Calculated properties

## H at the Σ3 (110) twist grain boundary in bcc Mo, interstitial, 1.19 solute atoms per nm²
r2SCAN + Landauer transport results
remark: this method missed its lab check on pure metals' clean boundaries; may not be converged
increase in resistance-area product over the clean boundary: 0.015 fΩ m²
RA: 0.775 fΩ m²
average electron reflection coefficient: 47.3 %
Landauer conductance per unit area: 0.6099 ×10¹⁵ S/m²

## N at the Σ5 [001] symmetric tilt grain boundary with (310) boundary plane in fcc Cu, interstitial impurity, 2.47 impurity atoms per nm²
r2SCAN + Landauer transport results
remark: this method missed its lab check on pure metals' clean boundaries; may not be converged
increase in resistance-area product over the clean boundary: 0.398 fΩ m²
RA: 0.550 fΩ m²
average electron reflection coefficient: 38.6 %
Landauer conductance per unit area: 0.7019 ×10¹⁵ S/m²